Simulation summary

compound	space group	case	method	remark	result
Mg₂H₂O₃	P3̄m1, trigonal	F at the O position (FO) (6-fold site), site fraction 1/12	r²SCAN+D4	doubtful	cell spin magnetic moment 0.125 μ_B; max. atomic spin moment ms 0.003 μ_B
PZT 50/50	I4mm, tetragonal	N at the O position (NO) (next to 1 Zr), site fraction 1/18	PW91+U	doubtful: the moment doesn't fit the electron count, so bands are partly filled on this k-mesh	cell spin magnetic moment 0.751 μ_B; max. atomic spin moment ms 0.383 μ_B
orthorhombic MgSiN2	Pna21	neutral Si vacancy, 32-atom cell	r²SCAN	-	cell spin magnetic moment 4 μ_B; max. atomic spin moment ms 0.558 μ_B
magnesium oxide	Fm3̄m, cubic	neutral H interstitial defect (Hᵢ), 54 atoms per supercell	mBJ	-	cell spin magnetic moment 1 μ_B; max. atomic spin moment ms 0.402 μ_B
Ba₃Hf₂TiO₉	P3̄m1, trigonal	neutral missing Ba atom (VBa) (site 1 of 2), 30 atoms per supercell	BLYP	doubtful	cell spin magnetic moment 1.938 μ_B
Be2Zn3Se2Te3	Cm	Bi substituting for Te (site 2 of 3), 1 in 9	LDA	doubtful: the moment doesn't fit the electron count, so bands are partly filled on this k-mesh	cell spin magnetic moment 0.504 μ_B; max. atomic spin moment ms 0.079 μ_B
TiSi₃C₄	P3m1, trigonal	neutral Ti interstitial (Tiᵢ), 32 atoms per supercell	LDA	-	cell spin magnetic moment 0.000 μ_B; max. atomic spin moment ms 0.000 μ_B
cubic boron nitride	-	O at the N position (ON), site fraction 1/27	GGA-PBEsol	doubtful	cell spin magnetic moment 0.408 μ_B; max. atomic spin moment ms 0.014 μ_B
Na₂TaNbO₆	R3, rhombohedral	N at the O position (NO) (site 1 of 2), site fraction 1/18	GGA-PBEsol	-	cell spin magnetic moment 1 μ_B; max. atomic spin moment ms 0.457 μ_B
Al₄PAs₂Sb	P3m1, trigonal	neutral missing Al atom (VAl) (next to 4 As), 32 atoms per supercell	PBE+D3(BJ)	doubtful: the moment doesn't fit the electron count, so bands are partly filled on this k-mesh	cell spin magnetic moment 0.831 μ_B; max. atomic spin moment ms 0.173 μ_B
HfTi3O8	P-4m2	Nb substituting for Ti (site 2 of 2), 16.7% Nb	r²SCAN	doubtful	cell spin magnetic moment 0.375 μ_B; max. atomic spin moment ms 0.141 μ_B
M'-type yttrium tantalate	-	neutral Ta interstitial (Taᵢ), 24 atoms per supercell	revPBE	-	cell spin magnetic moment 1 μ_B; max. atomic spin moment ms 0.346 μ_B
2H-WS2	P63/mmc	F substituting for S, under +2.4% of biaxial strain in the (0001) plane, 1 in 16	r²SCAN+rVV10	doubtful	cell spin magnetic moment 1 μ_B; max. atomic spin moment ms 0.204 μ_B
In2Ga2SSe3	P3m1	Ge substituting for Ga (site 2 of 2), 1 in 8	LDA	doubtful: the moment doesn't fit the electron count, so bands are partly filled on this k-mesh	cell spin magnetic moment 0.557 μ_B; max. atomic spin moment ms 0.107 μ_B
rutile (titanium dioxide)	-	N at the O position (NO), site fraction 1/16	PBEsol+U	-	cell spin magnetic moment 0.999 μ_B; max. atomic spin moment ms 0.476 μ_B
TiSi₂O₆	C222, orthorhombic	neutral missing Ti atom (VTi), 36 atoms per supercell	GGA-PBEsol	-	cell spin magnetic moment 4 μ_B; max. atomic spin moment ms 0.711 μ_B